Al8CoSr2 in P4/mmm | r²SCAN | density: 3.45 g/cm3 | energy above the convex hull of competing phases: 278 meV atom⁻¹ | cohesive energy per atom: 3.44 eV per atom | total DOS at the Fermi energy: 0.32 per eV per atom